Simulation summary

Task: estimate the GGA-PBEsol result for a neutral vacant titanium site in BaTiO3 in Pm (pure-element reservoirs, 30-atom supercell).
Answer: formation energy E_f 14.56 eV